First-principles data

According to DFT-r2SCAN, AlScCu2O2Te2 (P4mm) has an enthalpy of formation of -1.4 eV per atom.
According to r2SCAN+D4+SOC, RbAgSeTe2 (C2/c) (remark: doubtful: it includes the strain energy of another functional's geometry) has an enthalpy of formation of -0.4 eV per atom.